Computed values

LAK on r²SCAN geometries run on heavily vanadium-doped 3C-SiC (F-43m) with 1.56% silicon-site substitution (7.6×10²⁰ cm⁻³), neutral dopant in a -42m configuration, repeated periodically, cell clamped at the dopant-free r2SCAN lattice, SO coupling ignored (remark: not checked against measurements; another form is close in energy, and other methods may prefer it) finished: mean energy of the majority-spin V d level in the conduction band (above the valence band edge) = 3.16 eV, bottom of the majority-spin V d level in the conduction band (above the valence band edge) = 2.52 eV, top of the majority-spin V d level in the conduction band (above the valence band edge) = 3.93 eV, filling of the majority-spin V d level in the conduction band = 0.0 %, share on V of the majority-spin V d level in the conduction band = 44 %